DFT results

Within rev-vdW-DF2//r2SCAN+rVV10, H2O adsorbed on a full inhibitor layer of 1,2,4-triazole (bound by triazole + OH* → C2H2N3* + H2O; 4.2 per nm²) on amorphous HfO₂ surface with an OH density of 6.7 nm⁻² (1.19 nm² cell) (remark: r2SCAN+rVV10 missed its lab check on layers' densities and losses; one patch of a glass that a learned potential made) is found to have a molecular adsorption energy, E(surface + molecule) − E(surface) − E(molecule) of -0.83 eV.